BiTa7O19 (P6_322, #182) was studied in r²SCAN (remark: elastically unstable), where its elastic constant (C11) equals 246 GPa, its elastic constant (C12) equals 277 GPa, its elastic constant (C13) equals 103 GPa, its elastic constant (C33) equals 394 GPa and its elastic constant (C44) equals 74.7 GPa.